DFT results

Formula  Case  Theory  Remark  Excess stress per face along the cell's 5.23 Å edge (positive if tensile) [N/m]  Excess stress per face perpendicular to the cell's 5.23 Å edge (positive if tensile) [N/m]  Magnitude of the shear excess stress per face along the cell's 5.23 Å edge [N/m]
T-phase (P42/nmc) HfO₂ (100) film with 8 layers of metal ions and vacuum on both sides  hkl for a 3.6 × 3.6 × 5.2 Å cell, ε_biax = +1.5%, bare  r²SCAN+rVV10  not checked against measurements; the film left that phase as it relaxed, and what it became depends on the search  -7.54  10.67  0.03
free-standing ZrO₂ slab (parent phase: monoclinic P21/c, orientation: (1̄01), cation layers: 3)  unpassivated  r²SCAN+rVV10  not checked against measurements; the film left that phase as it relaxed, and what it became depends on the search  -2.45  2.67  0.11